First-principles data

Hf at the (10-12)[1-210] symmetric tilt grain boundary in hcp Ru, substituting for Ru 2.9 Å from the boundary plane, one solute atom per 0.69 nm² by r2SCAN (remark: this method missed its lab check) -> segregation energy from a substitutional site in bulk Ru (negative if bound) -0.16 eV